At the DFT (PBEsol) level, Be2MgHgSe4 (I-4) shows a lowest optical phonon at the zone centre (negative if imaginary) of 55.39 cm⁻¹, a mean electronic relative permittivity of 7.196, a long-wavelength refractive index (mean over directions) of 2.683 and a birefringence (extraordinary less ordinary index) of -0.148.